Calculated properties

1. amorphous phase of TiSi2O6, one He atom, at one cell's bottleneck, in a ring of 3 Ti, 3 Si and 6 O atoms, centred 2.26 Å from the nearest atom of the undisturbed glass, closest contact He to O 2.40 Å: r²SCAN on r²SCAN+rVV10 geometries (remark: not checked against measurements; a learned potential made the glass; counted from a lower form of the glass) diffusion activation energy ED (maximum along the most favourable pathway through the glass, measured from the most stable site) 0.29 eV
2. amorphous phase of In-Ga-Zn-O with 3:1:1 cation stoichiometry, O atom (bonded to 3 In and 1 Zn; 2.97 Å from the defect) at an O vacancy holding one H (charge +1; as H on metal; the missing O was bonded to 2 In, 1 Ga and 1 Zn; nearest metals Ga at 1.8 Å, Zn at 2.3 Å, In at 2.6 Å, In at 2.9 Å and In at 3.1 Å): r²SCAN (remark: such values missed their lab check; a learned potential made the glass; the sign means little, as η is near 1) ¹⁷O C_Q 1.39 MHz, electric field gradient asymmetry parameter 0.98
3. amorphous In-Zn-O with In:Zn = 2:1, O atom (neighbours In at 2.16 Å (which has 4 O), In at 2.18 Å (5 O), In at 2.21 Å (6 O), In at 2.21 Å (6 O); 2.53 Å from the defect) at an O vacancy holding one H (charge -1; as H on metal; the missing O was bonded to 3 In; nearest metals In at 1.7 Å, In at 2.3 Å, In at 2.5 Å, In at 3.0 Å and In at 3.0 Å): r²SCAN ΔSCF (remark: not checked against measurements; a learned potential made the glass; the structure isn't a minimum in HSE06; it may ionize in a larger cell; metals trap two of the electrons, and in HSE06 such forms are almost never as stable as charge +1; without the cell's charged background, about 0.2 eV higher per unit of positive charge) O 1s core-level binding energy shift relative to the O average in the defect-free film 0.11 eV
4. CH2 adsorbed on Mo(110) precovered with 6.2 Br per nm², 1.12 nm² cell: rev-vdW-DF2 (remark: this method missed its lab check on clean surfaces) ΔEf [CH4(g)/H2(g) reference] 0.37 eV, change in adsorbate binding energy from the clean surface (positive = weakened, negative = strengthened) 0.13 eV
5. clean W(110), band of the skeletal bend at C bonded to three C and Ru (mixed with the rock of CH3 bonded to C; the highest in wavenumber of 3 such; one mode per cell) at the reacting site after the step Ru(dmbd)(CO)3 → Ru(dmbd)(CO)2* + CO* (dmbd = 2,3-dimethylbutadiene), 1.1 nm² supercell: rev-vdW-DF2 (remark: such values missed their lab check in r2SCAN+rVV10; the product may have lower forms) harmonic frequency ω 575 cm⁻¹
6. reaction Ru(tmm)(CO)3* → Ru(CH2C(CH)CH2)(CO)3* + H* on Ru(10-15) precovered with 2.4 tmm per nm², 1.69 nm² cell, tmm: trimethylenemethane: RPBE//rev-vdW-DF2 (remark: the barrier may be far too high, as the path may not begin at the reactant's lowest pose) Ea,app (from the gas-phase reactant) 1.84 eV, ΔΔE_TS (covered − clean, each vs. gas phase) 3.24 eV
7. RuSi (ruthenium monosilicide) in Pm-3m, cubic, vacancy-mediated Pt diffusion, substitutional on the Ru site, paired with V_Ru: RPBE on r²SCAN geometries (remark: the same calculation in r2SCAN missed its lab check; may not be converged with the cell's size; an upper bound) activation energy of diffusion at a fixed vacancy concentration 3.29 eV
8. second transition state in the aqueous cleavage of the Si-O bond of Si((CH2)3NH2)(OH)2-OSiH3 (a cluster model of a low-k film or a silane's monolayer) by acid hydrolysis with H3O⁺, 3 further explicit waters, etchant at 1 mol/L, associative path; at this point: H transfer: B3LYP-D4/C-PCM d(Si–O) for the bond to the leaving group 1.782 Å, magnitude of the imaginary wavenumber 478 cm⁻¹
9. MFM capacitor at V = 0 (film: Pca21 HfO2 (001), both electrodes: TiN (111) with Ti termination), 8 cation planes thick, rock-salt TiN strained to fit the film, abrupt single-domain model, polarization counted from cubic fluorite, with 1/2 O added for each outermost cation at its top interface, polarized away from the top interface: TASK on r²SCAN+rVV10 geometries (remark: not checked against measurements) top-contact Schottky barrier for electrons minus that of the stoichiometric contact -0.18 eV
10. gaseous Sn(O2CH)2, name: bis(formato)tin: binary-encounter-Bethe (BEB) theory on G0W0 levels//ωB97X-D3(BJ) (remark: this method missed its lab check) peak total electron-impact ionisation cross-section 13.7 Å²
11. clean Cu(111), C atom (bonded to 3 H and C; one of 6 alike) of intact adsorbed W(NtBu)2(NMe2)2, θ = 0.67 nm⁻²: PBEsol ΔSCF on r²SCAN+rVV10 geometries (remark: its lab check passed, but had no case like this; the hole is probably overscreened in this small cell; a charge-transfer final state, so the main line may lie higher) C 1s core-level binding energy relative to EF (calibrated against one experimental peak) 285.18 eV
12. zinc-blende GaAs in F-43m, B on Ga's site next to O on As's site, charge +1, Cs symmetry, local vibrational mode: the 2nd highest of 4: PBEsol at r²SCAN's lattice (remark: the structure may be metastable in r2SCAN) harmonic frequency calculated in the 64-atom host supercell with one k-point 539 cm⁻¹
13. h-BN in P63/mmc, B on N's site next to O on N's site, at the measured lattice, charge -1, atom: O with 3 B at 1.44 to 1.59 Å, part of the defect: r²SCAN ground-state q_Bader(O) -1.63 e
14. reaction RhCp(CO)2* → Rh(CO)2* + (Cp)* on Rh(111) precovered with 7.6 CO per nm², 1.57 nm² surface supercell: optB88-vdW//rev-vdW-DF2 (remark: the same calculation in rev-vdW-DF2 missed its lab check on clean surfaces' barriers; DFT didn't follow the whole path; the clean surface's value is doubtful; it binds differently on the clean surface) ΔΔE_TS (covered − clean, each vs. gas phase) 1.44 eV
15. DB_As (back bonds to two Ga) near the interface between Al2O3 and (001)-oriented GaAs with As termination, 0.7 Å into the GaAs from interface 1, the upper As-terminated (001) face of GaAs against Al2O3, total charge +1, reaction: As-H → bare As + H in a nearby bond: HISS (remark: one path at one site in one model; the bonds that change differ from those named; not checked against measurements) final-state energy relative to the neutral passivated site and a hole at the GaAs valence-band maximum 0.88 eV
16. Co(CH2CHCH2)(CO)3* → Co(CH2CHCH2)(CO)2* + CO* step on a mixed Co/Si-terminated CoSi(100) slab carrying 6.4 co-adsorbed Cl per nm², 1.56 nm² surface supercell: RPBE//rev-vdW-DF2 (remark: the surface itself rearranges; the layer rearranges into a higher form than its reference, and a lower one may exist; the barrier may be too high, as the path starts above the reactants' lowest state; the saddle has no imaginary mode on a rigid slab; the reactant is unbound in this method, so this means little) forward activation barrier from the adsorbed reactant 0.87 eV